First-principles data

HSE06 hybrid DFT predicts that monteponite (cadmium oxide) (ε_biax = +2.4% in the (001) plane, all other strains zero) has an E_strain of 13.68 meV per atom and a ⟨σ_∥⟩ (tension positive) of 6.519 GPa.
WC predicts that tetragonal SrAl2Te4 in I422 (ε_biax = -2.25% in the (001) plane, all other strains zero) has an E_strain of 7.038 meV per atom and a ⟨σ_∥⟩ (tension positive) of -1.646 GPa.